## the reaction Ru(dmbd)(CO)3* → Ru(CH3C(CH2)C(CH2)CH2)(CO)3* + H* on Al-terminated RuAl(100) precovered with 22.3 Ru per nm², 1.61 nm² cell, dmbd: 2,3-dimethylbutadiene
optB88-vdW//rev-vdW-DF2 results
remark: the same calculation in rev-vdW-DF2 missed its lab check on clean surfaces' barriers; the search may have missed a lower arrangement of the layer; it binds differently on the clean surface
energy of the transition state less that on the clean surface, both relative to the gas: -4.27 eV

## reaction Rh(acac)(CO)₂* → Rh(CH₃C(O)CHC(CH₂)O)(CO)₂* + H* on Rh(211) precovered with 7.9 NH per nm², 1.78 nm² cell, acac: acetylacetonate
optB88-vdW//rev-vdW-DF2 results
remark: the same calculation in rev-vdW-DF2 missed its lab check on clean surfaces' barriers; it binds differently on the clean surface
energy of the transition state less that on the clean surface, both relative to the gas: 3.06 eV

## reaction Co(iPr-amd)2* → Co(CH3CH(CH3)NC(CH2)NCH(CH3)CH3)(iPr-amd)* + H* on Si-terminated CoSi2(111) precovered with 0.7 iPr-amd per nm², 1.49 nm² cell, iPr-amd: N,N'-diisopropylacetamidinate
r2SCAN+rVV10//rev-vdW-DF2 results
remark: the same calculation in rev-vdW-DF2 missed its lab check on clean surfaces' barriers; the barrier may be far too high, as the path may not begin at the reactant's lowest pose; the clean surface was searched harder than the layer; may be bound too weakly, as this method favours another spin; it binds differently on the clean surface
energy of the transition state less that on the clean surface, both relative to the gas: 2.12 eV

## reaction NiCp(NO)* → Ni(cyclo[CCHCHCHCH])(NO)* + H* on Si-terminated NiSi2(111) precovered with 7.8 Cl per nm², 1.15 nm² surface supercell
optB88-vdW//rev-vdW-DF2 results
remark: the same calculation in rev-vdW-DF2 missed its lab check on clean surfaces' barriers; the surface itself rearranges; the layer rearranges into a higher form than its reference, and a lower one may exist; it binds differently on the clean surface
energy of the transition state less that on the clean surface, both relative to the gas: 2.30 eV

## reaction Ir(EtCp)(cod)* → Ir(EtCp)* + cod* on Ir(111) precovered with 5.6 CO per nm², 1.61 nm² cell, cod: 1,5-cyclooctadiene
r2SCAN+rVV10//rev-vdW-DF2 results
remark: the same calculation in rev-vdW-DF2 missed its lab check on clean surfaces' barriers; the barrier may be too high, as the path starts above the reactants' lowest state; DFT didn't follow the whole path; the clean surface's value is doubtful
energy of the transition state less that on the clean surface, both relative to the gas: 0.39 eV

## reaction Ti(C6H6)2* → Ti(cyclo[CCHCHCHCHCH])(C6H6)* + H* on Si-terminated C54-TiSi2(111) precovered with 1.7 C6H6 per nm², 1.82 nm² surface supercell
optB88-vdW//rev-vdW-DF2 results
remark: the same calculation in rev-vdW-DF2 missed its lab check on clean surfaces' barriers; the barrier may be too low, as DFT didn't follow the whole path; it binds differently on the clean surface
energy of the transition state less that on the clean surface, both relative to the gas: -0.34 eV

## reaction Mo(N(CH3)2)4* → Mo(CH3NCH2)(N(CH3)2)3* + H* on Si-terminated tetragonal MoSi2(112) precovered with 4.8 H per nm², 1.65 nm² surface supercell
RPBE//rev-vdW-DF2 results
remark: the surface itself rearranges; the clean surface was searched harder than the layer; the clean surface's value is doubtful
energy of the transition state less that on the clean surface, both relative to the gas: 0.12 eV

## SiH₃N(CH₃)₂(ads) → SiH₂N(CH₃)₂(ads) + H(ads) on Si-terminated TaSi₂(101̄2), CH₃-precovered at 7.9 nm⁻², 1.53 nm² surface supercell
RPBE//rev-vdW-DF2 results
remark: the layer has a lower arrangement that the search missed; the surface itself rearranges; it binds differently on the clean surface
energy of the transition state less that on the clean surface, both relative to the gas: 2.73 eV

## dissociation of adsorbed CH₃OH into adsorbed CH₃O and H on N(CH₃)₂-precovered Mo(110) (4.5 N(CH₃)₂ per nm²), 1.12 nm² surface supercell
rev-vdW-DF2 results
remark: this method missed its lab check on clean surfaces' barriers; the layer rearranges into a higher form than its reference, and a lower one may exist; it binds differently on the clean surface
energy of the transition state less that on the clean surface, both relative to the gas: 0.55 eV

## reaction SiH3Cl* → SiH2Cl* + H* on Si-terminated MnP-type RhSi(011) (axes b < a < c) precovered with 4.4 PF3 per nm², 1.58 nm² surface supercell
rev-vdW-DF2 results
remark: this method missed its lab check on clean surfaces' barriers; it binds differently on the clean surface
energy of the transition state less that on the clean surface, both relative to the gas: 0.30 eV

## reaction Ru(PhEt)(chd)* + O* → Ru(cyclo[C(CH2CH2)CHCHCHCHCH])(chd)* + OH* on Ru(10-15) precovered with 5.9 O per nm², 1.69 nm² cell, PhEt: ethylbenzene, chd: 1,3-cyclohexadiene
rev-vdW-DF2 results
remark: this method missed its lab check on clean surfaces' barriers; the barrier may be far too high, as the path may not begin at the reactant's lowest pose; the layer rearranges into a higher form than its reference, and a lower one may exist; the search may have missed a lower arrangement of the layer; the clean surface was searched harder than the layer; the clean surface's cell may differ in width
energy of the transition state less that on the clean surface, both relative to the gas: 3.69 eV

## reaction CH3* → CH2* + H* on Al-terminated Al3Ti(110) precovered with 8.6 CH3 per nm², 1.4 nm² surface supercell
rev-vdW-DF2 results
remark: this method missed its lab check on clean surfaces' barriers; the layer has a lower arrangement that the search missed; the surface itself rearranges; the layer rearranges into a lower form than its reference; the layer is metastable; only an estimate, as no saddle converged
energy of the transition state less that on the clean surface, both relative to the gas: 1.03 eV

## dissociation of adsorbed IrF₆ into adsorbed IrF₅ and adsorbed F on the Si-terminated (011) surface of IrSi (b < a < c setting) precovered with 19.1 Ir per nm², 1.57 nm² surface supercell
rev-vdW-DF2 results
remark: this method missed its lab check on clean surfaces' barriers; the surface itself rearranges; it binds differently on the clean surface; the clean surface's value is doubtful
energy of the transition state less that on the clean surface, both relative to the gas: 1.88 eV

## SiH₃Cl(ad) → SiH₂Cl(ad) + H(ad) on Co/Si-terminated CoSi(100) precovered with 8.5 × 10¹⁴ Cl atoms/cm², 1.17 nm² surface supercell
rev-vdW-DF2 results
remark: this method missed its lab check on clean surfaces' barriers; the surface itself rearranges; it binds differently on the clean surface
energy of the transition state less that on the clean surface, both relative to the gas: 1.80 eV

## dissociation of adsorbed Al(CH₃)₃ into adsorbed Al(CH₃)₂ and CH₃ on the Al/Co-terminated CoAl(110) surface bearing 3.3 CH₂CHCH₂ per nm², 0.91 nm² surface supercell
rev-vdW-DF2 results
remark: this method missed its lab check on clean surfaces' barriers; only an estimate, as no saddle converged; DFT didn't follow the whole path; the clean surface's value is doubtful
energy of the transition state less that on the clean surface, both relative to the gas: 0.84 eV

## reaction Sc(Me-amd)Cp2* → Sc(CH3NC(CH3)NCH2)Cp2* + H* on Al/Sc-terminated Al3Sc(111) precovered with 3.4 C2H5 per nm², 2.03 nm² cell, Me-amd: N,N'-dimethylacetamidinate
rev-vdW-DF2 results
remark: this method missed its lab check on clean surfaces' barriers; it binds differently on the clean surface
energy of the transition state less that on the clean surface, both relative to the gas: 0.50 eV